Computed values

Compound	Case	Functional	Remark	log10 of the reverse rate constant in s⁻¹ at 300 °C, per site at unit coverages
SiH₂I₂(ads) → SiH₂I(ads) + I(ads) over I-precovered (5.1 per nm²) Co/Si-terminated CoSi(100)	cell cross-section 1.17 nm^2	harmonic transition-state theory on RPBE//rev-vdW-DF2	the layer rearranges into a higher form than its reference, and a lower one may exist; the search may have missed a lower arrangement of the layer; only an estimate, as no saddle converged	9.1